Simulation summary

With TASK, we obtain for Ra2TeH2 (I4/mmm) an average electron effective mass of 0.44 m_0.
With vdW-DF-C09, we obtain for Cs3RbPt2Bi4 (Amm2) an average electron effective mass of 0.24 m_0.